DFT results

[optB88-vdW//rev-vdW-DF2] the reaction N2O* → NO* + N* on Ir(111) precovered with 9.7 O per nm², 1.03 nm² cell (remark: the same calculation in rev-vdW-DF2 missed its lab check on clean surfaces' barriers; the layer rearranges into a higher form than its reference, and a lower one may exist; the search may have missed a lower arrangement of the layer; it binds differently on the clean surface): change in transition-state energy from the clean surface, with both energies relative to the gas = 1.41 eV
[RPBE//rev-vdW-DF2] reaction Rh(acac)3* → Rh(CH3C(O)CHC(CH2)O)(acac)2* + H* on Rh(211) precovered with 5.6 NH per nm², 1.78 nm² cell, acac: acetylacetonate (remark: it binds differently on the clean surface): change in transition-state energy from the clean surface, with both energies relative to the gas = 0.33 eV
[r²SCAN+rVV10//rev-vdW-DF2] Mo–(CH3)3CN bond scission step Mo((CH3)3CN)2(N(CH3)2)2* → Mo((CH3)3CN)(N(CH3)2)2* + (CH3)3CN* on an Mo(321) surface carrying 7.8 O atoms nm⁻², A = 1.67 nm² (remark: the same calculation in rev-vdW-DF2 missed its lab check on clean surfaces' barriers; the clean surface's value is doubtful): change in transition-state energy from the clean surface, with both energies relative to the gas = 2.51 eV
[optB88-vdW//rev-vdW-DF2] reaction Ru(cod)(CO)3* + O* → Ru(CO)3* + cyclo[CH(O)CH2CH2CHCHCH2CH2CH]* on Ru(0001) precovered with 7.5 O per nm², 1.59 nm² cell, cod: 1,5-cyclooctadiene (remark: the same calculation in rev-vdW-DF2 missed its lab check on clean surfaces' barriers; the barrier may be far too high, as the path may not begin at the reactant's lowest pose; the path's real top is probably higher; only an estimate, as no saddle converged; the clean surface's cell may differ in width; the clean surface's value is doubtful): change in transition-state energy from the clean surface, with both energies relative to the gas = 1.60 eV